| Formula | Symmetry | Functional | Result |
|---|---|---|---|
| LaPd2Pt | P4/mmm | r²SCAN | unscreened plasma energy of free electrons 4.68 eV; least unscreened plasma energy over polarisations 4.49 eV; lowest plasmon 1.08 eV; interband onset 1.37 eV; width of clear window above plasmon 0.30 eV; sunlight absorbed by an opaque piece 52 % |
| Pd9CuSn2 | P4/mmm, No. 123 | r²SCAN | unscreened plasma energy of free electrons 3.73 eV; plasmonic quality −ε1/ε2 at 633 nm 0.47; sunlight absorbed by an opaque piece 35 %; daylight through a 10 nm film 22 %; width of hyperbolic range 0.00 eV; mean interband ε2 from 800 to 2500 nm 43 |
| Ta7Mo | Cmmm, No. 65 | r²SCAN | unscreened plasma energy of free electrons 7.20 eV; least unscreened plasma energy over polarisations 6.54 eV; lowest plasmon 22.15 eV; plasmonic quality −ε1/ε2 at 633 nm 0.14; sunlight absorbed by an opaque piece 34 %; daylight through a 10 nm film 32 % |
| NdZnSn | P6_3/mmc, No. 194 | r²SCAN | unscreened plasma energy of free electrons 2.14 eV; least unscreened plasma energy over polarisations 1.42 eV; lowest plasmon 13.13 eV; sunlight absorbed by an opaque piece 48 %; daylight through a 10 nm film 25 %; width of hyperbolic range 0.04 eV |
| Sc2MnSi | Amm2 | r²SCAN | unscreened plasma energy of free electrons 3.20 eV; least unscreened plasma energy over polarisations 1.56 eV; lowest plasmon 14.97 eV; sunlight absorbed by an opaque piece 46 %; daylight through a 10 nm film 25 %; width of hyperbolic range 0.08 eV |
| Co2RhSi2 | P4/mbm, No. 127 | r²SCAN | unscreened plasma energy of free electrons 4.00 eV; least unscreened plasma energy over polarisations 3.50 eV; lowest plasmon 23.26 eV; sunlight absorbed by an opaque piece 48 %; daylight through a 10 nm film 37 %; width of hyperbolic range 0.00 eV |
| Nb12Bi3Sb | Pmmm | r²SCAN | unscreened plasma energy of free electrons 2.10 eV; lowest plasmon 19.73 eV; sunlight absorbed by an opaque piece 40 %; daylight through a 10 nm film 14 %; width of hyperbolic range 0.00 eV; mean interband ε2 from 800 to 2500 nm 48 |
| LaNiRhZn | R3m, No. 160 | r²SCAN | unscreened plasma energy of free electrons 4.49 eV; least unscreened plasma energy over polarisations 3.13 eV; lowest plasmon 11.46 eV; plasmonic quality −ε1/ε2 at 633 nm 0.07; sunlight absorbed by an opaque piece 42 %; daylight through a 10 nm film 23 % |
| Ca2NiRhSn4 | Amm2, No. 38 | r²SCAN | unscreened plasma energy of free electrons 4.32 eV; least unscreened plasma energy over polarisations 3.82 eV; lowest plasmon 13.51 eV; sunlight absorbed by an opaque piece 46 %; daylight through a 10 nm film 30 %; width of hyperbolic range 0.00 eV |
| BaMg3Au2 | P6/mmm, No. 191 | r²SCAN | unscreened plasma energy of free electrons 3.96 eV; least unscreened plasma energy over polarisations 3.01 eV; lowest plasmon 8.81 eV; plasmonic quality −ε1/ε2 at 633 nm 1.5; sunlight absorbed by an opaque piece 26 %; daylight through a 10 nm film 35 % |
| Ba2Zn3Sn4Ge | P-4m2, No. 115 | r²SCAN | unscreened plasma energy of free electrons 4.76 eV; least unscreened plasma energy over polarisations 0.96 eV; lowest plasmon 11.51 eV; sunlight absorbed by an opaque piece 40 %; daylight through a 10 nm film 20 %; width of hyperbolic range 0.32 eV |
| CuAl2 | I41/amd | r²SCAN | unscreened plasma energy of free electrons 7.33 eV; least unscreened plasma energy over polarisations 5.46 eV; lowest plasmon 16.07 eV; plasmonic quality −ε1/ε2 at 633 nm 0.69; sunlight absorbed by an opaque piece 23 %; daylight through a 10 nm film 12 % |
| Hf2CrZn | P4/mmm, No. 123 | r²SCAN | unscreened plasma energy of free electrons 3.71 eV; least unscreened plasma energy over polarisations 2.89 eV; lowest plasmon 17.37 eV; sunlight absorbed by an opaque piece 48 %; daylight through a 10 nm film 22 %; width of hyperbolic range 0.00 eV |
| WRhP2 | P6_3/mmc, No. 194 | r²SCAN | unscreened plasma energy of free electrons 4.35 eV; least unscreened plasma energy over polarisations 3.98 eV; lowest plasmon 22.38 eV; interband onset 0.72 eV; sunlight absorbed by an opaque piece 50 %; daylight through a 10 nm film 23 % |
| La2Pd3Al4Sn | P-4m2 | r²SCAN | unscreened plasma energy of free electrons 3.89 eV; least unscreened plasma energy over polarisations 2.50 eV; lowest plasmon 13.16 eV; plasmonic quality −ε1/ε2 at 633 nm 0.01; sunlight absorbed by an opaque piece 42 %; daylight through a 10 nm film 25 % |
| MgZn3 | R-3m | r²SCAN | unscreened plasma energy of free electrons 6.14 eV; least unscreened plasma energy over polarisations 6.02 eV; lowest plasmon 11.97 eV; plasmonic quality −ε1/ε2 at 633 nm 0.78; sunlight absorbed by an opaque piece 23 %; daylight through a 10 nm film 11 % |
| VMoIr2 | P4/mmm | r²SCAN | unscreened plasma energy of free electrons 7.26 eV; least unscreened plasma energy over polarisations 7.06 eV; lowest plasmon 12.98 eV; sunlight absorbed by an opaque piece 34 %; daylight through a 10 nm film 11 %; width of hyperbolic range 0.00 eV |
| Ta3V2W4 | P-3m1, No. 164 | r²SCAN | unscreened plasma energy of free electrons 6.35 eV; least unscreened plasma energy over polarisations 5.81 eV; lowest plasmon 23.50 eV; plasmonic quality −ε1/ε2 at 633 nm 0.06; sunlight absorbed by an opaque piece 35 %; daylight through a 10 nm film 19 % |
| BaPt4Al6 | P-6m2, No. 187 | r²SCAN | unscreened plasma energy of free electrons 4.55 eV; least unscreened plasma energy over polarisations 3.11 eV; lowest plasmon 14.68 eV; plasmonic quality −ε1/ε2 at 633 nm 0.47; sunlight absorbed by an opaque piece 35 %; daylight through a 10 nm film 32 % |
| Ti2GeH | I4/mcm, No. 140 | r²SCAN | unscreened plasma energy of free electrons 3.34 eV; least unscreened plasma energy over polarisations 1.99 eV; lowest plasmon 18.43 eV; sunlight absorbed by an opaque piece 47 %; daylight through a 10 nm film 23 %; width of hyperbolic range 0.00 eV |
| Sc4Rh3Ir | I4/mmm | r²SCAN | unscreened plasma energy of free electrons 3.97 eV; least unscreened plasma energy over polarisations 3.91 eV; lowest plasmon 11.14 eV; plasmonic quality −ε1/ε2 at 633 nm 0.71; sunlight absorbed by an opaque piece 39 %; daylight through a 10 nm film 46 % |
| CaMg2Zn2In2 | R-3m, No. 166 | r²SCAN | unscreened plasma energy of free electrons 4.39 eV; least unscreened plasma energy over polarisations 3.59 eV; lowest plasmon 11.34 eV; plasmonic quality −ε1/ε2 at 633 nm 0.17; sunlight absorbed by an opaque piece 38 %; daylight through a 10 nm film 17 % |
| MgZr2Al | P4/mmm | r²SCAN | unscreened plasma energy of free electrons 4.08 eV; least unscreened plasma energy over polarisations 3.21 eV; lowest plasmon 15.19 eV; plasmonic quality −ε1/ε2 at 633 nm 0.05; sunlight absorbed by an opaque piece 42 %; daylight through a 10 nm film 26 % |
| MnNi9Ga2 | P4/mmm, No. 123 | r²SCAN | unscreened plasma energy of free electrons 4.39 eV; least unscreened plasma energy over polarisations 4.07 eV; lowest plasmon 13.14 eV; plasmonic quality −ε1/ε2 at 633 nm 0.39; sunlight absorbed by an opaque piece 34 %; daylight through a 10 nm film 20 % |